Calculated properties

formula; space group; system; theory; remark; result
Cl loss from SiH3Cl* to give SiH3* and Cl* on the Si-terminated (112) facet of tetragonal-phase WSi2 already carrying 16.9 F adatoms per nm²; -; 1.24 nm² of surface per periodic cell; harmonic transition-state theory on RPBE//rev-vdW-DF2; "the surface itself rearranges; the layer rearranges into a higher form than its reference, and a lower one may exist; the layer has a lower arrangement that the search missed; may include a further rebuilding of the surface"; log10 of the backward rate constant in s⁻¹ (300 °C, per site at unit coverages) -17.4
amorphous In-Ga-Zn oxide (In:Ga:Zn = 1:1:4); -; "O atom (of a hydroxyl; neighbours Zn at 1.99 Å (which has 4 O), In at 2.17 Å (6 O), Ga at 2.27 Å (5 O); H at 0.982 Å; 0.98 Å from the defect) at interstitial H (charge +1; as a hydroxyl; nearest metals Zn at 2.3 Å, Ga at 2.6 Å, Ga at 2.7 Å, In at 2.9 Å and Zn at 2.9 Å), 1 eV broadening, energy scale calibrated to ZnO's measured peak"; r²SCAN with half a core hole; "such values missed their lab check; a learned potential made the glass"; "onset of the O K-edge absorption (where the cross-section reaches 0.25 Mb) 533.72 eV; centroid of the O K-edge absorption (over 528 to 548 eV) 540.13 eV; peak energy of the O K-edge absorption (1st of 2 peaks) 536.0 eV; peak energy of the O K-edge absorption (2nd of 2 peaks) 540.5 eV"
Sn solute atom in the Σ9 (114)/[1-10] symmetric tilt GB of face-centred cubic Ir; -; 1 solute atom per 1.25 nm²; r²SCAN; "only its sign was checked against measurements; the parted cell's thin grains changed as it relaxed"; "Rice-Wang change in the work of separation per solute atom (negative if embrittling) (solute left where the cleavage finds it) -1.38 eV; change in the work of separation per area (solute left where the cleavage finds it) -0.18 J/m²"
corundum (aluminum oxide); -; Au dopant on an Al site, charge -1, spin 1/2, about C1 symmetry, nucleus: O with 3 Al at 1.81 to 1.93 Å and 1 Au at 2.05 Å, 2.05 Å from the atom with the most spin; HSE; -; "isotropic ¹⁷O hyperfine coupling a -44.4 MHz; axial ¹⁷O hyperfine coupling b (A∥ = a + 2b) -19.7 MHz; net spin on the atom (in its Voronoi cell) 0.108 electrons; net s spin on the atom (in its PAW sphere) 0.006 electrons; net p spin on the atom (in its PAW sphere) 0.093 electrons"
4H-silicon carbide; -; vanadium dopant on a Si site paired with a Si-on-C antisite defect, lowest-energy structure taken separately for each charge; HSE; not checked against measurements; "relaxation volume (charge +1, Fermi level at the valence band top) 14.7 Å³; relaxation volume (charge +1, Fermi level at the conduction band bottom) 15.1 Å³; slope of the formation energy with tensile biaxial strain in the (001) plane (charge +1, Fermi level at the valence band top) -555 meV/%; slope of the formation energy with tensile strain under uniaxial stress along [100] (charge +1, Fermi level at the valence band top) -220 meV/%"
Si(100)-2×1 saturated with coadsorbed OH and H (one pair per dimer, all OH on one side of the row); -; "reaction O-H* + O-SiH3* → (O)2SiH2* + H2 (later ligand exchange; following O-H* + SiH3(NiPr2) → O-SiH3* + HNiPr2; the grafted Si is bonded to one O of the surface), calculated in a cell of 1.18 square nanometers"; rev-vdW-DF2//r²SCAN+rVV10; "not checked against measurements; may be largely strain"; "reaction energy (to the separated products) -0.60 eV; reaction energy (to the adsorbed products, before desorption) -0.65 eV; desorption energy of the gaseous product 0.05 eV"
pristine Al(111) surface; -; "reaction Me* → CH2* + H* (ligand's decomposition on a metal; following CH4 → Me* + H), cell cross-section 1.10 nm² parallel to the surface"; RPBE//r²SCAN+rVV10; not checked against measurements; reaction energy 1.12 eV
adsorbate-free W(110); -; "band of the bend of CH bonded to two C and three W (mixed with the skeletal bend at CH bonded to two C and three W; bend of CH bonded to two C and two W; the 3rd highest in wavenumber of 3 such; one mode per cell) at the reacting site after the step RuCp2 → Ru(C5H5)* + C5H5*, cell covering 1.1 square nanometres"; GGA-PBEsol; "not checked against measurements; the product may have lower forms"; infrared intensity (per cell, field normal to the surface) 1.2 km/mol
V2AlC; P63/mmc; Cr migration by the interstitial mechanism; PBEsol on r²SCAN geometries; -; magnetic moment of Cr (in the lowest state) 0 μB
molybdenum (Mo); Im-3m, cubic; bromine atoms randomly occupying molybdenum lattice sites, concentration of 3.0 per 100 host sites; GGA-PBEsol; -; density of states at the Fermi level 0.60 states/(eV atom)
wurtzite BeO; P63mc; interstitial Ta; r²SCAN; "this charge state isn't settled; may be far off, from a poor partition"; "Bader charge of the Ta atom (defect charge +5) 2.94 e; Bader charge of the Ta atom (defect charge 0) 0.39 e; Bader charge of the Ta atom (defect charge -1) -0.71 e; Bader charge of the Ta atom (defect charge -2) -1.38 e; Bader charge of the Ta atom (defect charge -3) -2.06 e; Bader charge of the Ta atom (defect charge -5) -3.12 e"
reaction [Ba(H2O)9]²⁺ + NH3 ⇌ [Ba(NH3)(H2O)8]²⁺ + H2O in aqueous solution; -; -; ωB97M-V/C-PCM//B3LYP-D4 with no outer waters; the same calculation in ωB97M-V/SMD missed its lab check; log10 of the binding constant at 25 °C -0.3
non-polar orthorhombic (Pbcn) Hf0.5Zr0.5O2 with Y on 6.25% of the cation sites and W on 3.12% of the cation sites; -; stress-free, one quasi-random Zr15Hf14Y2WO64 cell; r²SCAN+rVV10; -; volume per cation site 36.85 Å³
Ru(C6H6)(chd) adsorbed on Al-terminated RuAl(100) precovered with 22.3 Ru per nm²; -; 1.61 nm² cell, chd: 1,3-cyclohexadiene; r²SCAN+rVV10//rev-vdW-DF2; "the same calculation in rev-vdW-DF2 missed its lab check on clean surfaces; the surface itself rearranges; may include the slab's own magnetism; an adsorbate's ring lies on the surface, and has nearly left its metal; it may split as it lands; the search may have missed a lower arrangement of the layer"; adsorption energy (negative if bound) -6.94 eV
HZO (HfZrO4); Pc, monoclinic; Y dopant on a Zr site paired with a C dopant on an O site, polar orthorhombic phase, Hf and Zr in alternate (001) planes, charge +2, spin 1/2, on the O site with 2 Hf and 2 Zr at a mean 2.19 Å, about C1 symmetry, nucleus: Hf with 6 O at 2.02 to 2.30 Å and 1 C at 2.26 Å, 2.26 Å from the atom with the most spin; r²SCAN on HSE06 geometries; -; net spin on the atom (in its Voronoi cell) 0.075 electrons
gas-phase conversion of SnH2Cl2 to SnH3Cl via protonolysis by H2 with release of HCl; -; -; r²SCAN-D4//ωB97X-D3(BJ); the same calculation in ωB97M-V missed its lab check on activation energies; activation enthalpy at 298 K (from separated reactants, singlet path) 156.2 kJ/mol
carbon (C); Fd-3m, cubic; substitutional Hf dopant, charge +1, spin 1/2, about Cs symmetry, nucleus: C with 4 C at 1.51 to 1.55 Å, 2.26 Å from the atom with the most spin, mean of 2 alike; HSE; -; "isotropic ¹³C hyperfine coupling a 10.9 MHz; axial ¹³C hyperfine coupling b (A∥ = a + 2b) 2.32 MHz; net spin on the atom (in its Voronoi cell) 0.016 electrons; net s spin on the atom (in its PAW sphere) 0.002 electrons; net p spin on the atom (in its PAW sphere) 0.010 electrons"
Ga dangling bond (backed by two As and one O) with Zn in place of the Ga near the interface of Al2O3 on cation-terminated In0.5Ga0.5As(001); -; 0.4 Å beneath interface 1 in In0.5Ga0.5As, upper cation-terminated (001) In0.5Ga0.5As–Al2O3 interface; HISS; "one site in one model; shallow levels aren't counted"; stable charge across the gap of In0.5Ga0.5As 0.00 e
amorphous Al2O3 capped with amorphous HfO2; -; "Hf atom (bonded to 5 O at 1.89 to 2.37 Å; 1.7 Å from the defect's centre; 0.5 Å into the amorphous HfO2 from the interface) at an O vacancy (charge 0; 0.5 Å into the amorphous HfO2 from the interface) in a stack"; HSE06 ΔSCF; "atoms' shifts narrowly missed their lab check; one small model of the interface; the frozen core made Hf's shifts 21% too large in test molecules"; core-level Hf 4f binding-energy shift (relative to the same atom without the defect) -1.05 eV
amorphous Ga-Zn oxide (Ga:Zn = 1:2); -; "O atom (bonded to 1 Ga and 2 Zn; 2.77 Å from the defect) at an O vacancy (charge +2; the missing O was bonded to 2 Ga and 2 Zn; nearest metals Zn at 2.1 Å, Ga at 2.5 Å, Ga at 2.6 Å, Ga at 2.6 Å and Zn at 2.7 Å)"; r²SCAN; "not checked against measurements; a learned potential made the glass; without the cell's charged background, about 0.2 eV higher per unit of positive charge; with the core hole its sign may differ"; "initial-state O 1s binding-energy shift (relative to its element's mean in the defect-free film) -0.55 eV; initial-state O 1s binding-energy shift (relative to the same atom without the defect) -0.25 eV"
periclase (magnesium oxide); -; Na dopant on a Mg site paired with a Ga dopant on a Mg site, charge 0, atom: Ga with 6 O at 2.00 to 2.07 Å, part of the defect; PBEsol ΔSCF on r²SCAN geometries; such values missed their lab check, which had only other elements; core-level Ga 2p binding-energy shift (relative to Ga on Mg's site at charge +1) -0.42 eV
wet-etch step in which aqueous HF2⁻ and NH4⁺ together break the Ga-O bond of the Ga2O3 model Ga(OH)2(H2O)-OGa(OH)2(H2O); -; reactants plus 3 explicit H2O, preformed etchant complex conc. 1 M, incoming group attaches to the metal first; PBE0-D3(BJ)/SMD//B3LYP-D4; "this method missed its lab check; includes the metal's uptake of water; the metal may hold too few waters; forms with a further bridge, which can be much lower, were left out"; "Gibbs energy of the first intermediate relative to the separated reactants (with the bond whole and a new group other than water on the metal, 25 °C) -29.8 kJ/mol; Gibbs energy of the second transition state relative to the separated reactants (Ga-F forms and H transfer, 25 °C) -15.6 kJ/mol"
amorphous gallium zinc oxide with an atomic Ga:Zn ratio of 5:1; -; "O atom (bonded to 3 Ga and 1 Zn; 2.73 Å from the defect) at interstitial H (charge -1; as H on metal; nearest metals Ga at 1.6 Å, Zn at 2.0 Å, Ga at 3.1 Å, Zn at 3.1 Å and Zn at 3.2 Å)"; r²SCAN; "not checked against measurements; a learned potential made the glass; usually not the lowest form at this charge; includes a lasting rearrangement of the glass; without the cell's charged background, about 0.2 eV higher per unit of positive charge; with the core hole its sign may differ"; "initial-state O 1s binding-energy shift (relative to its element's mean in the defect-free film) -0.13 eV; initial-state O 1s binding-energy shift (relative to the same atom without the defect) -0.19 eV"
copper substituting for Al at the Σ11 (113)[1-10] symmetric tilt grain boundary in L1₂ Al3Sc; -; solute coverage of 0.9 nm⁻²; LAK + Landauer transport; "the same calculation in r2SCAN missed its lab check on pure metals' clean boundaries; the solute hardly binds there; the solute's site lies off the boundary plane; may not be converged"; "specific resistance added to the clean boundary's 0.050 fΩ m²; specific resistance 1.82 fΩ m²; mean electron reflection probability 51.0 %; Landauer conductance per area 0.2798 ×10¹⁵ S/m²"